First-principles data

Formula & Case & Theory & Remark & ⁶⁷Zn NQCC (C_Q) [MHz] & Electric-field-gradient (EFG) asymmetry η \\
\hline
InGaZnO$_{4}$ (amorphous) & Zn atom (bonded to 5 O at 1.95 to 2.37 Å), non-defective cell, melt-quench realization 7 & r²SCAN & such values missed their lab check; a learned potential made the glass; the sign means little, as η is near 1 & 13.4 & 0.91 \\